Calculated properties

With rev-vdW-DF2, we obtain for the Al(CH3)Cl2* fragmentation step giving AlCl2* + CH3* on an W(110) slab (remark: this method puts whole depositions too far uphill; a pose with a barely broken bond is lower) a ΔE_rxn (species adsorbed separately) of -0.13 eV.
Calculations on dissociation of adsorbed AlCl3 into AlCl2* and Cl* on Al-terminated RuAl(100) with harmonic transition-state theory on RPBE//rev-vdW-DF2 (remark: no saddle was found on the path) yield a log10 k_fwd (s⁻¹) at 200 °C of 8.5, a log10 k_fwd (s⁻¹) at 300 °C of 9.5, a log10 k_fwd (s⁻¹) at 400 °C of 10.2, a log10 of the reverse reaction rate per site in s⁻¹ at unit coverages and 300 °C of 11.3 and a reactive sticking coefficient at 300 °C (log10) of 0.0.
With HSE, we obtain for substitutional Mn on the Ge site (Mn_Ge) in rutile germanium dioxide (space group P4_2/mnm, tetragonal) (lowest-energy structure taken separately for each charge) (remark: not checked against measurements) an acceptor ionization energy (0/-1) of 2.50 eV, a pressure coefficient of ε(0/-1) − EV of 39 meV/GPa and a pressure dependence of the (0/-1) level depth below EC, d(EC − ET)/dP of 14 meV/GPa.
With HSE06 on r2SCAN geometries, we obtain for an O atom (bonded to 3 Zn; 2.94 Å from the defect) at an O vacancy holding one H (charge -1; as H on metal; the missing O was bonded to 1 In, 1 Ga and 1 Zn; nearest metals Ga at 1.8 Å, Zn at 2.1 Å, In at 2.3 Å, Zn at 2.9 Å and Zn at 3.2 Å) in low-density amorphous InGaZnO4 (5.24 g/cm³) (remark: such values missed their lab check; a learned potential made the glass; it may ionize in a larger cell; metals trap two of the electrons, and in HSE06 such forms are almost never as stable as charge +1) a C_Q(¹⁷O) of 4.01 MHz.
With PBEsol + a Boltzmann size-effect model, we obtain for orthorhombic Au3In (space group Pmmn, orthorhombic) (orientation-averaged, single crystal, fully diffuse surfaces, a < b) (remark: not checked against measurements; its bulk resistivity comes from a calculation that missed its lab check) an electrical resistivity as a 5 nm thin film at 295 K of 18.5 μΩ-cm, an electrical resistivity as a 10 nm thin film at 295 K of 14.1 μΩ-cm, an electrical resistivity as a 20 nm thin film at 295 K of 11.7 μΩ-cm and an electrical resistivity as a 50 nm thin film at 295 K of 10.3 μΩ-cm.
With rev-vdW-DF2//r2SCAN+rVV10, we obtain for the reaction O-AlEt2* + H2O + H2O → O-AlEt(OH)* + C2H6 + H2O (co-reactant's ligand exchange; following O-H* + AlEt3 → O-AlEt2* + C2H6; the grafted Al is bonded to one O and one OH of the surface) on α-cristobalite SiO2(101) with 4.9 single silanols per nm² (1.63 nm² cell) (remark: not checked against measurements) a co-adsorption energy of both molecules before reaction, negative if bound of -1.43 eV, a reaction energy from separated reactants to separated products of -1.89 eV, a reaction energy to the adsorbed product state, referenced to the separated reactants, before desorption of -3.01 eV and an energy change on desorption of both gaseous reaction products of 1.12 eV.
Calculations on the gas-phase dissociation CH2=CMeCOOMe → CH3C(CH2)CO + OCH3 (parent molecule: methyl methacrylate) with r2SCAN-D4//ωB97X-D3(BJ) (remark: not checked against measurements) yield a BDE at 0 K of 3.95 eV.
With r²SCAN, we obtain for Cu at the Σ3 (112)[1-10] symmetric tilt grain boundary in fcc Rh (substituting on the most compressed Rh site, one solute atom per 0.71 nm²) (remark: this method missed its lab check) a segregation energy relative to a substitutional site in bulk Rh (negative = favorable segregation) of -0.02 eV.
With ωB97M-V//r2SCAN+rVV10, we obtain for adsorbed SiI4 on an unsupported MoS2 monolayer (molecularly adsorbed at 0.72 per nm²) (remark: not checked against measurements) an energy of adsorption, negative when adsorption is favorable of -0.70 eV.
With GGA-PBEsol, we obtain for a 4-atom tin cluster supported on hydroxylated α-Al2O3(0001) bearing 15.3 bridging OH per square nanometre (lowest-energy structure found, unreacted with the surface) (remark: the same calculation in r2SCAN+rVV10 missed its lab check; may include a change of the surface itself; the program warned about an electronic state) a binding energy per atom relative to free atoms (positive = bound) of 2.79 eV.
Calculations on the reaction AlCl3(g) → AlCl2* + Cl* (dissociative adsorption) at the two atoms of one dimer (bare Si and bare Si) on otherwise H-covered Si(001)-2×1 (2.36 nm² cell) with r2SCAN+rVV10 yield a length of the newly formed Al–Si bond in the product of 2.41 Å and a length of the newly formed Cl–Si bond in the product of 2.09 Å.
Calculations on the ligand transfer Cl* + CF3COOH → CF3COO* + HCl, which hands CF3COO to a top Cu atom (originally bonded to 3 Cl) on CuCl(110) facet (1.60 nm² surface cell) with r2SCAN+rVV10 (remark: not checked against measurements; the whole slab distorted, so it may not be the real surface) yield an adsorption energy before reaction (negative if bound) of -0.68 eV and an overall reaction energy for the lowest-energy surface structure found, separated reactants to separated products of 0.46 eV.
With detailed balance with unit sticking on RPBE//rev-vdW-DF2, we obtain for CH2CHCCH adsorbed on Mo(321) (remark: the same calculation in rev-vdW-DF2 missed its lab check on binding energies) a log10(kd/s⁻¹) for desorption at 200 °C of -19.8, a log10(kd/s⁻¹) for desorption at 300 °C of -13.0 and a log10(kd/s⁻¹) for desorption at 400 °C of -8.2.
With ωB97X-D3(BJ), we obtain for gaseous SeMe2⁺ (doublet, cation of: dimethylselenium) a Se Hirshfeld charge of 0.56 e, a q_Hirshfeld per Me ligand of 0.22 e, a Hirshfeld spin density on Se of 0.85 and a spin population (Hirshfeld) of each Me ligand of 0.08.
Calculations on an H atom (neighbours Ga at 1.59 Å (which has 3 O), Ga at 2.02 Å (4 O); nearest O at 2.73 and 2.74 Å) at an O vacancy holding two H (charge +1; as one H on metal and a hydroxyl; the missing O was bonded to 3 Ga; nearest metals Ga at 1.9 Å, Ga at 1.9 Å, Ga at 2.5 Å, Ga at 3.3 Å and Ga at 3.5 Å) in amorphous Ga2O3 with HSE06 on r2SCAN geometries (remark: a learned potential made the glass; this form is never the stable one in HSE06) yield a l = 0 component of the spin population in the atom's PAW augmentation sphere of 0.000 electrons.
With rev-vdW-DF2//r2SCAN+rVV10, we obtain for pentakis(dimethylamido)tantalum adsorbed on a full inhibitor layer of butanethiol (bound by BuSH → C4H9S* + ½ H2; 5.7 per nm²) on bare Ru(0001) (1.57 nm² cell) (remark: not checked against measurements) an energy of molecular adsorption, with negative values meaning bound of -0.57 eV.
With ωB97M-V//ωB97X-D3(BJ), we obtain for gaseous TiCl3Br (name: bromotrichlorotitanium) (remark: not checked against measurements) an adiabatic ionisation potential (AIP) of 10.76 eV and an E(neutral) − E(anion) with both at the neutral equilibrium geometry of 2.59 eV.
Calculations on the Cl⁻ + Si(NCO)⁺ ion-pair channel of gas-phase SiCl(NCO) under electron impact with r2SCAN-D4//ωB97X-D3(BJ) (remark: not checked against measurements) yield a minimum energy thermochemically required for the reaction at 0 K of 7.94 eV.
Calculations on the gas-phase dissociative electron attachment e⁻ + IrMeCl2 → IrMeCl⁻ (rearranged) + Cl with ωB97M-V//ωB97X-D3(BJ) (remark: not checked against measurements; unsure, as CCSD(T) disagrees; a ground state's spin is unsure) yield a minimum energy thermochemically required for the reaction at 0 K of 1.33 eV.
With r2SCAN on r2SCAN+rVV10 geometries, we obtain for a free-standing (100) film of 6 cation layers cut from monoclinic (P21/c) ZrO2 (with 2 H2O taken up on each face per 28 Å² cell) (remark: not checked against measurements) an E_form from bulk monoclinic P21/c and free molecular H2O at 0 K of -36.8 meV per cation.
With PBEsol ΔSCF on r2SCAN+rVV10 geometries, we obtain for a surface Hf atom (bonded to 6 O, and to N of the adsorbate; 1.7 Å below the adsorbate-free surface's top heavy atom) beside the adsorbed product of the step O-H* + O-Hf(NEtMe)3* → (O)2Hf(NEtMe)2* + HNEtMe (earlier: Hf(NEtMe)4 binds at O-H and loses NEtMe as HNEtMe) on monoclinic HfO2(-111) hydroxylated to 2.3 bridged and 2.3 terminal OH groups/nm² (at a coverage of 0.76/nm²) (remark: its lab check passed, but had no case like this; its calibration, in a metal, may not carry over; the product may have lower forms; less sure for a transition metal in a compound) a Hf 4f7/2 core ionization energy (relative to the vacuum level of the surface with no adsorbate, calibrated using one experimental peak) of 20.96 eV.
With r²SCAN, we obtain for cubic MoZn7 (space group Fm-3m, cubic) (r2SCAN lattice parameters and atomic positions) a G/A (ballistic) across (001) of 0.473 ×10¹⁵ S/m², a G/A (ballistic) across (110) of 0.450 ×10¹⁵ S/m² and a G/A (ballistic) across (111) of 0.442 ×10¹⁵ S/m².
With rev-vdW-DF2, we obtain for Sc(C2H4)Br2* → ScBr2* + C2H4* on Al/Sc-terminated Al3Sc(111) a length of the breaking Sc-C bond in the transition state of 3.36 Å, a rigid-slab imaginary frequency at the first-order saddle point, given as a positive number of 43 cm⁻¹, a net adsorbate charge at the transition state from Bader analysis of -0.19 e and a ZPE correction to Ea,fwd of 0.01 eV.
Calculations on substitutional Au on the Al site (Au_Al) in aluminum nitride (q = -2, without phonon-carrier scattering, orientational average) with HSE06 (partly with r2SCAN force constants) + T-matrix and Boltzmann transport (remark: the same calculation in r2SCAN missed its lab check on dopants that give free carriers; the defect's scattering is probably a little low; may not be converged in the phonon mesh; from a small supercell, whose images affect the defect strongly) yield a lattice thermal conductivity (LTC) with 1 × 10^17 defects/cm^3 at room temperature of 337 W/(m·K), a κph (T = 300 K, n_def = 1 × 10¹⁸ cm⁻³) of 320 W/(m·K), a phononic thermal conductivity at room temperature with 1 × 10¹⁹ defects per cubic centimetre of 262 W/(m·K), a lattice thermal conductivity (LTC) with 1 × 10^20 defects/cm^3 at room temperature of 117 W/(m·K) and a κ_lat(300 K) at a defect concentration of 1×10²¹ cm⁻³ of 24.4 W/(m·K).
With r²SCAN, we obtain for substitutional Ta on the Al site at the Σ3 (111)[1-10] symmetric tilt grain boundary of CsCl-type RhAl (energetically preferred site, 0.61 nm² of boundary area per solute atom) a closest Ta-Rh separation at the solute atom of 2.56 Å, a closest Ta-Al separation at the solute atom of 2.90 Å and a site volume of the Ta solute from Voronoi tessellation of 13.7 Å^3.
Calculations on the reaction CoCp2 → Co(C5H5)* + C5H5* (CoCp2 = bis(cyclopentadienyl)cobalt) on bare cobalt(0001) (0.84 nm² surface unit cell, gas-phase pressure of 10 Pa) with transition-state theory on r2SCAN+rVV10 (remark: this method missed its lab check on sticking probabilities; crowded by its periodic images; from a constrained structure, not a true saddle; the adsorbed molecule has a nearly broken bond; with estimated vibrations) yield a log10 of the net turnover frequency in s⁻¹ at 150 °C, neglecting competing reactions of 3.6, a log10 of the net turnover frequency in s⁻¹ at 250 °C, neglecting competing reactions of 4.2, a log10 of the net turnover frequency in s⁻¹ at 350 °C, neglecting competing reactions of 4.2 and a log10 of the net turnover frequency in s⁻¹ at 450 °C, neglecting competing reactions of 4.2.
Calculations on a free pair of neutral beryllium and gold atoms (CM-frame energies, classical scattering off the repulsive wall of the lowest electronic state found) with scalar-relativistic MP2 (remark: not checked against measurements) yield a cross section for momentum transfer at an energy of 100 eV of 2.52 Å², a cross section for momentum transfer at an energy of 300 eV of 1.43 Å², a cross section for momentum transfer at an energy of 1000 eV of 0.659 Å² and a cross section for momentum transfer at an energy of 3000 eV of 0.291 Å².
With r2SCAN+rVV10, we obtain for wz-GaN:Be,Ti with 4.17% Be and 4.17% Ti as percentages of all cation sites (zero external stress, random alloy modelled by one Ga44Be2Ti2N48 SQS) an average Born dynamical charge of N transverse to the c axis of -2.65 e and a mean Z*33 of N (3 ∥ c) of -2.79 e.
Calculations on a free pair of neutral chlorine and argon atoms (positive sign corresponds to δ+ on Ar, lowest electronic state obtained) with scalar-relativistic r2SCAN yield a dipole moment at a separation of 0.15 Å of -0.20 D, a dipole moment at a separation of 0.2 Å of 0.14 D, a dipole moment at a separation of 0.25 Å of 2.51 D, a dipole moment at a separation of 0.3 Å of 0.48 D, a dipole moment at a separation of 0.35 Å of -1.25 D and a dipole moment at a separation of 0.4 Å of -1.33 D.
Calculations on the gas-phase reaction RhCl(CO)2 + SiH4 → RhH(CO)2 + SiH3Cl with r2SCAN-D4//PBE0-D3(BJ) (remark: not checked against measurements) yield an enthalpy of reaction at 298 K of 12.9 kJ/mol.
With ωB97M-V without VV10//ωB97X-D3(BJ), we obtain for gaseous TiF3(NMe2) (name: (dimethylamido)trifluorotitanium) a total dipole moment of 3.53 D.